We ran DFT-r2SCAN on WCr3O8 (Cmmm) (+1.6% biaxial strain in the (001) plane) and found that its electronic density of states near the Fermi level (within about 0.4 eV) is 0.193 states/eV per atom, its spin polarization near the Fermi level is 98.62 % and its maximum local spin moment is 2.642 Bohr magnetons.

We ran DFT-r2SCAN on Zn₆AuNi₅ (No. 47) (uniaxially strained by +1% along [100], zero transverse strain) and found that its electronic density of states near the Fermi level (within about 0.4 eV) is 0.323 states/eV per atom.